Simulation summary

[r2SCAN+U] CoBrCl in Pna2_1, No. 33: density = 3.37 g/cm³, energy above competing phases = 41 meV/atom
[HSE06 hybrid DFT] NbNa2KO4 in I-42m, No. 121: calculated band gap = 5.8 eV
[r2SCAN+D4] AgI in P6_3/mmc, No. 194: energy of formation = -0.2 eV/atom; vs lab value: AgI (iodargyrite, P63mc): formation enthalpy -61.8 kJ/mol (298 K)
[r2SCANh] melilite-type MgBa2Ge2O7: net moment = 0.0 μB/atom
[r2SCAN meta-GGA] CsRhO2 in C2/m: volume = 23 Å³/atom
[HSE06 hybrid DFT] HgRbF3 in P6_3/mmc, No. 194: calculated least direct gap = 3.96 eV
[r2SCAN+rVV10] Ba2SbBSe5 in Cm, No. 8: volume = 31 Å³/atom
[HSE06 hybrid DFT] NaP2N3F2 in R3, No. 146: calculated least direct gap = 6.00 eV, density = 2.22 g/cm³
[r2SCAN meta-GGA] Au3Pt11La4 in R-3m, No. 166: bulk modulus = 161 GPa
[r2SCAN meta-GGA] BeSrAsF in P4/nmm, No. 129: volume = 17 Å³/atom
[r2SCAN meta-GGA] BiNdRa2O6 in I4/m, No. 87 (remark: 4f moments left out): net moment = 0.0 μB/atom
[an optimally tuned hybrid (PBE-based)] ferroelectric KH2PO4: calculated excess of the least direct gap over the band gap, by the optimally tuned hybrid = 0.02 eV, tuned share of exact exchange at short range = 39.7 %, spread of the Wannier function that it's tuned on = 3.44 Å²
[HSE06 hybrid DFT] AuBaSb in P6_3/mmc, No. 194: net moment = 0.0 μB/atom
[DFT (PBE)] RhZn in Pm-3m: calculated band gap = 0.0 eV
[r2SCAN+U] V2AlLiO4 in P2/m, No. 10: density = 4.66 g/cm³
[r2SCAN+rVV10] Cd2CuO2Cl2 in I4/mmm, No. 139: density = 6.22 g/cm³, energy above competing phases = 152 meV/atom, cohesive energy = 3.22 eV/atom
[r2SCAN+U] RuFeBa2O6 in Fm-3m, No. 225: density = 6.78 g/cm³
[DFT (PBE)] Sc2GdLaO6 in Pmn2_1, No. 31: energy of formation = -3.5 eV/atom
[r2SCAN+rVV10] Li2CsAsS4 in I-42m, No. 121: net moment = 0.0 μB/atom
[r2SCAN meta-GGA] UBaRa2O6 in P-1, No. 2: net moment = 0.0 μB/atom
[HSE06 hybrid DFT] LiNO2 in Imm2: volume = 10 Å³/atom
[r2SCAN meta-GGA] FeLi2H7 in Fmm2, No. 42: net moment = 0.0 μB/atom
[r2SCAN meta-GGA] Al5Mn8Ta3 in P4/mmm, No. 123: largest atomic moment = 3.25 μB, magnetisation = 1.06 T, size of the spin polarisation at Fermi level = 12 %, lead of parallel spins over the best other order = 13 meV per magnetic atom
[r2SCAN meta-GGA] BaIr2Si2 in I4/mmm: bulk modulus = 84 GPa